DFT results

With HSE06 + SOC, we obtain for the junction between In0.4375Ga0.5625As0.625P0.375 and In0.5Al0.5P (substrate: GaAs(001)) a CBO (In0.5Al0.5P − In0.4375Ga0.5625As0.625P0.375) of 0.295 eV, a VBO (In0.4375Ga0.5625As0.625P0.375 − In0.5Al0.5P) of 0.704 eV, a calculated E_g(In0.4375Ga0.5625As0.625P0.375) of 1.20 eV and a calculated E_g(In0.5Al0.5P) of 2.20 eV.